Calculated properties

DFT (PBEsol) run on PtNi2 in P21/m, (010) surface, 5.3 Å film finished: density of states within about 0.2 eV of the Fermi energy = 1.914 states/eV per atom, spin polarization P close to the Fermi level = -78.02 %, maximum local spin moment = 0.862 μ_B
DFT (PBEsol) run on zinc-blende CdS, Sb on the S site (Sb_S), 1 in every 16 substituted finished: cell length a = 5.871 Å, average bond length at the dopant site (4 nearest neighbors) = 2.716 Å, relative change in volume per atom = 2.051 %
DFT-LDA run on ordered In0.8Ga0.2As0.4Sb0.6 in Cm, no. 8, Pb on the In site (Pb_In) (site 3 of 4), 1 in every 12 substituted finished: calculated highest occupied to lowest unoccupied eigenvalue gap = 0.000 eV
DFT (PBE) run on cubic GaN, (110) slab, film thickness 6.4 Å finished: electron affinity (EA) = 4.25 eV [experiment: GaN (P63mc): electron affinity = 4.1 eV]